crystal & space group & case & lab value & functional & theoretical bandgap energy [eV] \\
\hline
Ga2ZnAgBa & I-4m2 & - & - & r²SCAN & 0.0 \\
K2CsH6N3 & Cm & - & - & revTPSS & 2.3 \\
ordered In0.25Al0.75As0.5Sb0.5 & R3m & lattice fixed to that of InAl3P2Sb2 & - & HSE12s & 1.4 \\
TaNO & I41md & - & TaNO (P21/c): band gap = 2.5 eV (approximate value) & optB88-vdW & 1.5 \\
SOD-MgO & - & - & MgO (phase not stated): band gap = 7.8 eV (bulk value, approximate) & r²SCAN & 3.4 \\
MgTeO4 & I-4 & - & - & HISS & 6.3 \\
Ga4HgSb4Te & R3m & +2% uniaxial deformation along [11-20] & - & B3PW91 & 0.6 \\
chalcopyrite ZnGeAs2 & I-42d & -1% uniaxial strain along [100] & unstrained ZnGeAs2 (chalcopyrite, I-42d): band gap = 1.16 eV & DD-r2SCANH & 0.9 \\
Al2AgNaS4 & I-4 & (001) in-plane biaxial strain of +2%, no out-of-plane cell relaxation & - & N12 & 2.6 \\
B3 BeTe & - & -0.75% uniaxial deformation along [001] & unstrained BeTe (F-43m): band gap = 2.8 eV (indirect) & N12-SX & 2.6 \\
Mg2Si2P3Sb & C2 & - & - & HSE & 1.6 \\
GaZnZr & C2/m & lattice fixed to that of ZrAuGa & - & HSE & 0.0 \\